According to rev-vdW-DF2, B2 AgCd (+1.2% [111] uniaxial strain) has a N(E) within ~0.2 eV of EF of 0.250 states/eV per atom and a mean magnitude of the group velocity on the Fermi surface of 15.65 10⁵ m/s.
According to DFT (PBEsol), thallium tantalum selenide (Tl3TaSe4) (I-43m) has a volume per atom of 30 Å³ per atom.
At the SevenNet-0 (machine-learned potential) level, RuCoNiAl3 (P4mm) shows an elastic constant C44 of 80.74 GPa, a Poisson's ratio (Voigt–Reuss–Hill average) of 0.368, a polycrystalline longitudinal sound velocity of 6.483 km s⁻¹, a polycrystalline shear wave velocity of 2.966 km s⁻¹ and a Debye temperature from elastic constants of 429.2 K.
At the DFT-LDA level, In2GaP2As (I-4m2) shows a volume per atom of 24 Å³ per atom.
According to DFT (r2SCAN), NiAgCu2 (P4/mmm) has an elastic constant C33 of 182.1 GPa, an elastic constant C44 of 83.75 GPa, a ħω_p (directional average) of 5.961 eV, a Drude plasma frequency for light polarized in the basal plane of 5.832 eV, a bare c-axis plasma frequency ωp,c of 6.212 eV and an orientation-averaged ρλ product of 9.195 10⁻¹⁶ Ω m².
According to DFT (PBEsol), WMoCSi (P3m1) has a N(E) within ~0.2 eV of EF of 0.343 states/eV per atom, a mean magnitude of the group velocity on the Fermi surface of 4.398 10⁵ m/s, an arithmetic mean of the Voigt and Reuss shear moduli of 175.3 GPa, a Young's modulus (Voigt–Reuss–Hill average) of 437.0 GPa, an elastic constant C11 of 456.3 GPa and an elastic constant C12 of 172.1 GPa.
At the PET-OMAD-S (machine-learned potential) level, ordered CdTe0.5Se0.5 (Cm) shows a volume per atom of 31 Å³ per atom.
According to WC, NbNi3 (I4/mmm) (on the lattice of NbGa3) has a magnetic moment per atom of 0.0 μ_B/atom.